Task: estimate the MACE-MPA-0 (machine-learned potential) result for tetragonal InGa2BSb4 in P-4m2.
Answer: wavenumber of the lowest-lying optical phonon at the Brillouin zone centre (negative if imaginary) 39.45 cm-1